Simulation summary

* perovskite CaTiO3 with 2 Hf for Ti in 8 formula units, one quasi-random cell, stress-free: LDA (remark: not checked against measurements) energy relative to 0.75 perovskite CaTiO3 + 0.25 perovskite CaHfO3 60.3 meV per formula unit